DFT results

| Compound | System | Theory | Remark | Result |
|---|---|---|---|---|
| O(2×2)/Ru(0001) surface with hcp-site O at 1/4 ML coverage | C atom (bonded to 3 H and N; one of 8 alike) of intact adsorbed Ti(NMe2)4, coverage 0.99 per nm² | RPBE ΔSCF on r2SCAN+rVV10 geometries | not checked against measurements | C 1s BE shift vs. C bonded to 3 H and N in Ti(NMe2)4(g) (adsorbate-free surface WF added) -0.59 eV |
| fluorinated hexagonal wurtzite (P6_3mc) ZnO(101̄0) with 11.9 F/nm² | reaction Zn(OCH3)* + F* + CH3OH(g) → Zn(OCH3)2* + HF(g) at a top Zn atom (originally bonded to 4 F and 1 O), 1.34 nm² cell | ωB97M-V//r2SCAN+rVV10 | not checked against measurements; the surface is metastable, as it has a lower form | reaction energy of ligand uptake 0.05 eV |
| amorphous In-Zn oxide (In:Zn = 1:2) | Zn atom (bonded to 3 O; to 4 O without the defect; 2.44 Å from the defect) at an O vacancy (charge 0; the missing O was bonded to 1 In and 3 Zn; nearest metals In at 1.3 Å, Zn at 1.7 Å, Zn at 2.4 Å, Zn at 2.6 Å and Zn at 3.5 Å) | r2SCAN | such values missed their lab check; a learned potential made the glass | ⁶⁷Zn quadrupole coupling constant (C_Q) 32.6 MHz; quadrupolar asymmetry 0.07 |
| reduced-density amorphous InGaZnO₄ (ρ = 5.53 g cm⁻³) | O atom (bonded to 1 Ga and 2 Zn; 3.68 Å from the defect) at interstitial H (charge -1; as a hydroxyl; nearest metals Ga at 2.3 Å, Zn at 2.4 Å, Zn at 2.7 Å, Ga at 2.8 Å and In at 2.9 Å) | LAK on r2SCAN geometries | such values missed their lab check; a learned potential made the glass; metals trap two of the electrons, and in HSE06 such forms are almost never as stable as charge +1 | NQCC C_Q for ¹⁷O 5.27 MHz |